Calculated properties

crystal & case & method & remark & initial-state Bader charge of Zr (no core hole) [e] & q_Bader(Zr) with the core hole (hole charge included) [e] \\
\hline
clean monoclinic ZrO2(-111) surface & surface Zr atom (bonded to 6 O, and to F of the adsorbate; 1.2 Å below the adsorbate-free surface's top heavy atom) beside reacted F2 (split into 2 × F (on Zr)), adsorbate coverage of 0.75 per nm² & r2SCAN on r2SCAN+rVV10 geometries & other products may be lower & 2.65 & 2.69 \\